a dielectric-dependent hybrid with spin–orbit coupling run on interface of PbZrO₃ with BaZrO₃, pseudomorphic on PbZrO₃(001) (remark: this method failed a lab check: barrier for electrons) finished: E_c(BaZrO₃) - E_c(PbZrO₃) = 0.748 eV
HSE06 with spin–orbit coupling run on interface of Ga₀.₁₈₇₅Al₀.₈₁₂₅As with Al₀.₁₂₅Ga₀.₈₇₅As₀.₈₁₂₅P₀.₁₈₇₅, pseudomorphic on GaAs(001) finished: E_c(Al0.125Ga0.875As0.8125P0.1875) - E_c(Ga0.1875Al0.8125As) = -0.0258 eV, E_v(Ga0.1875Al0.8125As) - E_v(Al0.125Ga0.875As0.8125P0.1875) = -0.345 eV, calculated energy gap of Ga0.1875Al0.8125As = 1.97 eV, calculated energy gap of Al₀.₁₂₅Ga₀.₈₇₅As₀.₈₁₂₅P₀.₁₈₇₅ = 1.60 eV
HSE06 with spin–orbit coupling run on AlAs0.625Sb0.375/In0.1875Al0.8125As0.625Sb0.375 on InP(001) finished: E_c(In₀.₁₈₇₅Al₀.₈₁₂₅As₀.₆₂₅Sb₀.₃₇₅) - E_c(AlAs₀.₆₂₅Sb₀.₃₇₅) = 0.162 eV, E_v(AlAs₀.₆₂₅Sb₀.₃₇₅) - E_v(In₀.₁₈₇₅Al₀.₈₁₂₅As₀.₆₂₅Sb₀.₃₇₅) = -0.0982 eV, calculated energy gap of AlAs₀.₆₂₅Sb₀.₃₇₅ = 1.52 eV, calculated energy gap of In₀.₁₈₇₅Al₀.₈₁₂₅As₀.₆₂₅Sb₀.₃₇₅ = 1.59 eV
HSE06 with spin–orbit coupling run on interface of GaSb₀.₅As₀.₅ with GaSb₀.₁₈₇₅As₀.₈₁₂₅, pseudomorphic on GaAs₀.₇₅Sb₀.₂₅(001) finished: E_c(GaSb0.1875As0.8125) - E_c(GaSb0.5As0.5) = -0.235 eV, E_v(GaSb0.5As0.5) - E_v(GaSb0.1875As0.8125) = 0.289 eV, calculated energy gap of GaSb0.5As0.5 = 0.820 eV, calculated energy gap of GaSb0.1875As0.8125 = 0.874 eV
a dielectric-dependent hybrid with spin–orbit coupling run on BaHf0.5Ge0.5O3/Ba0.5Pb0.5Sn0.5Ti0.5O3 on Ba0.5Pb0.5Sn0.5Ti0.5O3(001) (remark: this method failed a lab check: barrier for electrons) finished: E_c(Ba₀.₅Pb₀.₅Sn₀.₅Ti₀.₅O₃) - E_c(BaHf₀.₅Ge₀.₅O₃) = -1.56 eV
HSE06 with spin–orbit coupling run on interface of GaP₀.₈₇₅As₀.₁₂₅ with In₀.₁₂₅Al₀.₀₆₂₅Ga₀.₈₁₂₅As, pseudomorphic on GaAs(001) finished: E_c(In0.125Al0.0625Ga0.8125As) - E_c(GaP0.875As0.125) = -0.165 eV, E_v(GaP0.875As0.125) - E_v(In0.125Al0.0625Ga0.8125As) = -0.262 eV, calculated energy gap of GaP0.875As0.125 = 1.61 eV, calculated energy gap of In₀.₁₂₅Al₀.₀₆₂₅Ga₀.₈₁₂₅As = 1.19 eV
a dielectric-dependent hybrid with spin–orbit coupling run on interface of PbHfO₃ with Pb₀.₅Sr₀.₅ZrO₃, pseudomorphic on PbHfO₃(001) (remark: this method failed a lab check: barrier for electrons) finished: E_c(Pb0.5Sr0.5ZrO3) - E_c(PbHfO3) = 0.852 eV
HSE06 with spin–orbit coupling run on interface of GaN with AlN, pseudomorphic on Al₀.₆₂₅Ga₀.₃₇₅N(0001) finished: E_c(AlN) - E_c(GaN) = 1.40 eV, calculated energy gap of GaN = 3.29 eV, calculated energy gap of AlN = 5.43 eV; vs measured: the interface of AlN with GaN (zincblende): conduction band offset = 1.4 eV (in size, at Gamma point)
HSE06 with spin–orbit coupling run on interface of Cd₀.₆₂₅Zn₀.₃₇₅Se with Zn₀.₅₆₂₅Cd₀.₄₃₇₅S₀.₆₂₅Se₀.₃₇₅, pseudomorphic on InP(001) finished: E_c(Zn0.5625Cd0.4375S0.625Se0.375) - E_c(Cd0.625Zn0.375Se) = 0.239 eV, E_v(Cd0.625Zn0.375Se) - E_v(Zn0.5625Cd0.4375S0.625Se0.375) = 0.196 eV, calculated energy gap of Cd0.625Zn0.375Se = 1.62 eV, calculated energy gap of Zn₀.₅₆₂₅Cd₀.₄₃₇₅S₀.₆₂₅Se₀.₃₇₅ = 2.05 eV
HSE06 with spin–orbit coupling run on interface of Al₀.₉₃₇₅Ga₀.₀₆₂₅As₀.₁₈₇₅Sb₀.₈₁₂₅ with Ga₀.₂₅Al₀.₇₅Sb, pseudomorphic on GaSb(001) finished: E_c(Ga0.25Al0.75Sb) - E_c(Al0.9375Ga0.0625As0.1875Sb0.8125) = 0.107 eV, E_v(Al0.9375Ga0.0625As0.1875Sb0.8125) - E_v(Ga0.25Al0.75Sb) = -0.180 eV, calculated energy gap of Al₀.₉₃₇₅Ga₀.₀₆₂₅As₀.₁₈₇₅Sb₀.₈₁₂₅ = 1.42 eV, calculated energy gap of Ga0.25Al0.75Sb = 1.35 eV
HSE06 with spin–orbit coupling run on interface of GaP with Zn₀.₈₁₂₅Hg₀.₁₈₇₅S, pseudomorphic on GaP(110) (remark: this method failed a lab check: barrier for electrons) finished: E_c(Zn0.8125Hg0.1875S) - E_c(GaP) = -0.423 eV
HSE06 with spin–orbit coupling run on CdSe0.8125Te0.1875/CdSe on CdSe(110) finished: E_c(CdSe) - E_c(CdSe₀.₈₁₂₅Te₀.₁₈₇₅) = -0.109 eV, E_v(CdSe₀.₈₁₂₅Te₀.₁₈₇₅) - E_v(CdSe) = 0.293 eV, calculated energy gap of CdSe₀.₈₁₂₅Te₀.₁₈₇₅ = 1.20 eV, calculated energy gap of CdSe = 1.39 eV
HSE06 with spin–orbit coupling run on interface of Mg₀.₅₆₂₅Hg₀.₄₃₇₅Se with Cd₀.₈₁₂₅Mg₀.₁₈₇₅S₀.₁₈₇₅Se₀.₈₁₂₅, pseudomorphic on GaSb(001) finished: E_c(Cd0.8125Mg0.1875S0.1875Se0.8125) - E_c(Mg0.5625Hg0.4375Se) = 0.174 eV, E_v(Mg0.5625Hg0.4375Se) - E_v(Cd0.8125Mg0.1875S0.1875Se0.8125) = 0.101 eV, calculated energy gap of Mg0.5625Hg0.4375Se = 1.52 eV, calculated energy gap of Cd₀.₈₁₂₅Mg₀.₁₈₇₅S₀.₁₈₇₅Se₀.₈₁₂₅ = 1.80 eV
HSE06 with spin–orbit coupling run on interface of Ga₀.₁₈₇₅Al₀.₈₁₂₅N with GaN, pseudomorphic on GaN(0001) finished: E_c(GaN) - E_c(Ga0.1875Al0.8125N) = -1.02 eV, calculated energy gap of Ga0.1875Al0.8125N = 4.67 eV, calculated energy gap of GaN = 3.22 eV
HSE06 with spin–orbit coupling run on GaSb/In0.625Ga0.375As0.4375Sb0.5625 on GaSb(001) finished: E_c(In₀.₆₂₅Ga₀.₃₇₅As₀.₄₃₇₅Sb₀.₅₆₂₅) - E_c(GaSb) = -0.578 eV, E_v(GaSb) - E_v(In₀.₆₂₅Ga₀.₃₇₅As₀.₄₃₇₅Sb₀.₅₆₂₅) = 0.136 eV, calculated energy gap of GaSb = 0.589 eV, calculated energy gap of In₀.₆₂₅Ga₀.₃₇₅As₀.₄₃₇₅Sb₀.₅₆₂₅ = 0.147 eV
HSE06 with spin–orbit coupling run on Zn0.4375Cd0.5625Se/Cd0.6875Mg0.3125S0.125Se0.875 on Zn0.5Cd0.5Se(001) finished: E_c(Cd₀.₆₈₇₅Mg₀.₃₁₂₅S₀.₁₂₅Se₀.₈₇₅) - E_c(Zn₀.₄₃₇₅Cd₀.₅₆₂₅Se) = 0.0871 eV, E_v(Zn₀.₄₃₇₅Cd₀.₅₆₂₅Se) - E_v(Cd₀.₆₈₇₅Mg₀.₃₁₂₅S₀.₁₂₅Se₀.₈₇₅) = 0.212 eV, calculated energy gap of Zn₀.₄₃₇₅Cd₀.₅₆₂₅Se = 1.68 eV, calculated energy gap of Cd₀.₆₈₇₅Mg₀.₃₁₂₅S₀.₁₂₅Se₀.₈₇₅ = 1.98 eV
HSE06 with spin–orbit coupling run on interface of Ga₀.₃₇₅In₀.₆₂₅As with Al₀.₅₆₂₅In₀.₄₃₇₅As, pseudomorphic on InP(001) finished: E_c(Al0.5625In0.4375As) - E_c(Ga0.375In0.625As) = 0.676 eV, E_v(Ga0.375In0.625As) - E_v(Al0.5625In0.4375As) = 0.316 eV, calculated energy gap of Ga0.375In0.625As = 0.536 eV, calculated energy gap of Al0.5625In0.4375As = 1.53 eV
HSE06 with spin–orbit coupling run on In0.125Ga0.875Sb/Al0.3125Ga0.6875Sb on GaSb(001) finished: E_c(Al₀.₃₁₂₅Ga₀.₆₈₇₅Sb) - E_c(In₀.₁₂₅Ga₀.₈₇₅Sb) = 0.346 eV, E_v(In₀.₁₂₅Ga₀.₈₇₅Sb) - E_v(Al₀.₃₁₂₅Ga₀.₆₈₇₅Sb) = 0.184 eV, calculated energy gap of In₀.₁₂₅Ga₀.₈₇₅Sb = 0.453 eV, calculated energy gap of Al₀.₃₁₂₅Ga₀.₆₈₇₅Sb = 0.984 eV
HSE06 with spin–orbit coupling run on interface of Ge₀.₉₆₈₇₅Si₀.₀₃₁₂₅ with Ge, pseudomorphic on Si(001) finished: E_c(Ge) - E_c(Ge0.96875Si0.03125) = 0.0176 eV, E_v(Ge0.96875Si0.03125) - E_v(Ge) = -0.0451 eV, calculated energy gap of Ge0.96875Si0.03125 = 0.483 eV, calculated energy gap of Ge = 0.455 eV
HSE06 with spin–orbit coupling run on In0.4375Ga0.5625Sb/In0.3125Al0.6875As0.3125Sb0.6875 on In0.375Al0.625Sb(001) finished: E_c(In₀.₃₁₂₅Al₀.₆₈₇₅As₀.₃₁₂₅Sb₀.₆₈₇₅) - E_c(In₀.₄₃₇₅Ga₀.₅₆₂₅Sb) = 0.429 eV, E_v(In₀.₄₃₇₅Ga₀.₅₆₂₅Sb) - E_v(In₀.₃₁₂₅Al₀.₆₈₇₅As₀.₃₁₂₅Sb₀.₆₈₇₅) = 0.316 eV, calculated energy gap of In₀.₄₃₇₅Ga₀.₅₆₂₅Sb = 0.227 eV, calculated energy gap of In₀.₃₁₂₅Al₀.₆₈₇₅As₀.₃₁₂₅Sb₀.₆₈₇₅ = 0.971 eV
HSE06 with spin–orbit coupling run on Al0.625Ga0.375As0.3125Sb0.6875/In0.625Al0.25Ga0.125As on InP(001) finished: E_c(In₀.₆₂₅Al₀.₂₅Ga₀.₁₂₅As) - E_c(Al₀.₆₂₅Ga₀.₃₇₅As₀.₃₁₂₅Sb₀.₆₈₇₅) = -0.805 eV, E_v(Al₀.₆₂₅Ga₀.₃₇₅As₀.₃₁₂₅Sb₀.₆₈₇₅) - E_v(In₀.₆₂₅Al₀.₂₅Ga₀.₁₂₅As) = 0.450 eV, calculated energy gap of Al₀.₆₂₅Ga₀.₃₇₅As₀.₃₁₂₅Sb₀.₆₈₇₅ = 1.28 eV, calculated energy gap of In₀.₆₂₅Al₀.₂₅Ga₀.₁₂₅As = 0.924 eV
HSE06 with spin–orbit coupling run on interface of Al₀.₃₁₂₅Ga₀.₆₈₇₅As₀.₅₆₂₅P₀.₄₃₇₅ with AlAs, pseudomorphic on AlP₀.₈₁₂₅Sb₀.₁₈₇₅(001) finished: E_c(AlAs) - E_c(Al₀.₃₁₂₅Ga₀.₆₈₇₅As₀.₅₆₂₅P₀.₄₃₇₅) = -0.259 eV, E_v(Al₀.₃₁₂₅Ga₀.₆₈₇₅As₀.₅₆₂₅P₀.₄₃₇₅) - E_v(AlAs) = 0.183 eV, calculated energy gap of Al₀.₃₁₂₅Ga₀.₆₈₇₅As₀.₅₆₂₅P₀.₄₃₇₅ = 1.96 eV, calculated energy gap of AlAs = 1.88 eV
HSE06 with spin–orbit coupling run on interface of Zn₀.₈₇₅Cd₀.₁₂₅O with ZnO, pseudomorphic on ZnO(0001) finished: E_c(ZnO) - E_c(Zn0.875Cd0.125O) = 0.277 eV, calculated energy gap of Zn0.875Cd0.125O = 2.12 eV, calculated energy gap of ZnO = 2.47 eV
HSE06 with spin–orbit coupling run on interface of Ga₀.₆₂₅Al₀.₃₇₅As with ZnSe, pseudomorphic on GaAs(110) (remark: this method failed a lab check: barrier for electrons) finished: E_c(ZnSe) - E_c(Ga0.625Al0.375As) = -0.303 eV
a dielectric-dependent hybrid with spin–orbit coupling run on interface of Na₀.₅K₀.₅TaO₃ with LaY₀.₂₅Al₀.₇₅O₃, pseudomorphic on SrTiO₃(001) (remark: this method failed a lab check: barrier for electrons) finished: E_c(LaY0.25Al0.75O3) - E_c(Na0.5K0.5TaO3) = 2.56 eV
HSE06 with spin–orbit coupling run on interface of InP with In₀.₆₂₅Ga₀.₃₇₅As₀.₁₂₅P₀.₈₇₅, pseudomorphic on InP(001) finished: E_c(In₀.₆₂₅Ga₀.₃₇₅As₀.₁₂₅P₀.₈₇₅) - E_c(InP) = 0.0295 eV, E_v(InP) - E_v(In₀.₆₂₅Ga₀.₃₇₅As₀.₁₂₅P₀.₈₇₅) = -0.181 eV, calculated energy gap of InP = 1.38 eV, calculated energy gap of In₀.₆₂₅Ga₀.₃₇₅As₀.₁₂₅P₀.₈₇₅ = 1.23 eV
HSE06 with spin–orbit coupling run on interface of Mg₀.₈₇₅Hg₀.₁₂₅S with GaAs, pseudomorphic on GaAs(110) (remark: this method failed a lab check: barrier for electrons) finished: E_c(GaAs) - E_c(Mg0.875Hg0.125S) = -0.0261 eV
HSE06 with spin–orbit coupling run on GaAs0.9375P0.0625/In0.6875Ga0.3125P on GaAs(001) finished: E_c(In₀.₆₈₇₅Ga₀.₃₁₂₅P) - E_c(GaAs₀.₉₃₇₅P₀.₀₆₂₅) = -0.0420 eV, E_v(GaAs₀.₉₃₇₅P₀.₀₆₂₅) - E_v(In₀.₆₈₇₅Ga₀.₃₁₂₅P) = 0.358 eV, calculated energy gap of GaAs₀.₉₃₇₅P₀.₀₆₂₅ = 1.35 eV, calculated energy gap of In₀.₆₈₇₅Ga₀.₃₁₂₅P = 1.67 eV
HSE06 with spin–orbit coupling run on interface of Cd₀.₉₃₇₅Zn₀.₀₆₂₅Se with Hg₀.₁₂₅Zn₀.₀₆₂₅Cd₀.₀₆₂₅Mg₀.₇₅Se, pseudomorphic on Zn₀.₁₂₅Cd₀.₈₇₅Se(001) finished: E_c(Hg0.125Zn0.0625Cd0.0625Mg0.75Se) - E_c(Cd0.9375Zn0.0625Se) = 0.625 eV, E_v(Cd0.9375Zn0.0625Se) - E_v(Hg0.125Zn0.0625Cd0.0625Mg0.75Se) = 0.368 eV, calculated energy gap of Cd0.9375Zn0.0625Se = 1.41 eV, calculated energy gap of Hg₀.₁₂₅Zn₀.₀₆₂₅Cd₀.₀₆₂₅Mg₀.₇₅Se = 2.40 eV
a dielectric-dependent hybrid with spin–orbit coupling run on Ba0.5Pb0.5Hf0.5Sn0.5O3/SrZr0.75Hf0.25O3 on Ca0.5Pb0.5HfO3(001) (remark: this method failed a lab check: barrier for electrons) finished: E_c(SrZr₀.₇₅Hf₀.₂₅O₃) - E_c(Ba₀.₅Pb₀.₅Hf₀.₅Sn₀.₅O₃) = 0.841 eV
a dielectric-dependent hybrid with spin–orbit coupling run on interface of β-Al₁.₅In₀.₂₅Ga₀.₂₅O₃ with β-AlGaO₃, pseudomorphic on β-Ga₂O₃(010) finished: E_c(β-AlGaO₃) - E_c(β-Al₁.₅In₀.₂₅Ga₀.₂₅O₃) = 0.137 eV, calculated energy gap of β-Al₁.₅In₀.₂₅Ga₀.₂₅O₃ = 6.18 eV, calculated energy gap of β-AlGaO₃ = 6.12 eV
HSE06 with spin–orbit coupling run on interface of AlAs with In₀.₁₂₅Al₀.₆₂₅Ga₀.₂₅As, pseudomorphic on In₀.₃₇₅Al₀.₆₂₅As(110) finished: E_c(In₀.₁₂₅Al₀.₆₂₅Ga₀.₂₅As) - E_c(AlAs) = -0.0566 eV, E_v(AlAs) - E_v(In₀.₁₂₅Al₀.₆₂₅Ga₀.₂₅As) = -0.183 eV, calculated energy gap of AlAs = 1.86 eV, calculated energy gap of In₀.₁₂₅Al₀.₆₂₅Ga₀.₂₅As = 1.62 eV